First-principles data

| Formula | Symmetry | System | Theory | Result |
|---|---|---|---|---|
| Hf2NiSi2 | #12 | biaxially strained by +1.2% in the (001) plane | HSE12s | theoretical band gap 0.0 eV |
| ZrSnPt3Se10 | P3m1 | +1.6% biaxial strain in the (0001) plane | LDA | theoretical band gap 0.0 eV |
| Mg3Al2SiO8 | Cm | +1% biaxial strain in the (010) plane | r2SCAN | volume 10 Å³/atom |
| Mo2Co3Si | #194 | - | r2SCAN | shear modulus (Hill average) 162.1 GPa; Young's modulus (Hill average) 409.5 GPa; elastic constant C11 519.5 GPa; elastic constant C12 150.7 GPa; elastic constant C13 177.6 GPa; elastic constant C33 543.2 GPa |